[optB88-vdW//r2SCAN+rVV10] aminated monoclinic HfO2(001), with 3.8 bridging NH2 and 3.8 bridging OH per nm², HfCl4 adsorbed on a full inhibitor layer of aniline (bound by aniline + NH2* → C6H6N* + NH3; 3.8 per nm²), 1.06 nm² cell (remark: not checked against measurements; the slab has a lower form): molecular adsorption energy (negative if bound) = -0.71 eV